DFT results

formula; symmetry; system; theory; remark; result
L12 scandium trialuminide; -; aluminum-site antimony; RPBE; not checked against measurements; "relaxation volume 9.4 Å3; lowest (most negative or least positive) strain derivative of the formation energy among defect orientations, (001) biaxial tension -76 meV/%; upper bound over defect orientations of the formation energy change per unit tensile biaxial strain in the (001) plane -75 meV/%; minimum ∂E_form/∂ε over orientations, uniaxial tension along [100] with lateral relaxation -32 meV/%; strain derivative of the defect formation energy for uniaxial stress along [100] (tensile strain positive), maximum over defect orientations -31 meV/%"
zinc-blende GaAs; F-43m; interstitial Ru, in its lowest form at each charge; DD-r2SCAN; -; "relaxation volume at charge +1, Fermi level at the top of the valence band 7.5 Å3; charge-state +1 relaxation volume, Fermi level pinned to the conduction band edge 25.8 Å3; biaxial strain coefficient of the defect formation energy ((001) plane, tensile positive), lowest value over all orientations, charge state +1, Fermi energy at the valence-band edge -76 meV/%; maximum dE_f/dε over defect orientations for biaxial tensile strain in the (001) plane, q = +1, EF at the VBM 32 meV/%; lowest slope of formation energy vs. tensile strain among defect orientations, uniaxial stress along [110], charge +1, Fermi level at the valence band maximum -38 meV/%; max. dE_f/dε over orientations (uniaxial stress ∥ [110], tensile ε > 0, q = +1, EF = E_VBM) 16 meV/%"
alpha-quartz silicon(IV) oxide; -; silicon-site boron neighboring an oxygen-site vacancy, most stable geometry for each charge state; r²SCAN; not checked against measurements; "relaxation volume at charge +1, Fermi level at the top of the valence band -8.2 Å3; charge-state +1 relaxation volume, Fermi level pinned to the conduction band edge 6.7 Å3; slope of defect formation energy vs. (001) biaxial tensile strain, charge state +1, Fermi level at VBM 26 meV/%; lowest slope of formation energy vs. tensile strain among defect orientations, uniaxial stress along [100], charge +1, Fermi level at the valence band maximum -34 meV/%; max. dE_f/dε over orientations (uniaxial stress ∥ [100], tensile ε > 0, q = +1, EF = E_VBM) 72 meV/%"
hexagonal La2O3; P-3m1; Bi on La's site, in its lowest form at each charge; HSE; not checked against measurements; "relaxation volume in charge state 0 0.2 Å3; strain derivative of the formation energy in charge state 0 under tensile biaxial strain in the (001) plane 9 meV/%; strain coefficient of the formation energy for uniaxial stress along [100], tension positive, charge state q = 0 2 meV/%"